DFT results

When interstitial C in α-aluminium oxide [#167] (M_tot = 0 μ_B at q = +4, M_tot = 1 μ_B at q = +3, metastable state at q = +3) is calculated with HSE06 (remark: the same atoms are lower as another defect; an unsure charge correction; from an extrapolated curve; such barriers missed their lab check, and real ones can be far lower), the height of the crossing point above the initial-state minimum in the configuration coordinate diagram, electron capture at q = +4 is 0.06 eV, the electron capture barrier from Marcus theory (initial charge state +4) is 0.02 eV and the ΔEb for h⁺ capture (Marcus), initial charge state +3 is 2.27 eV.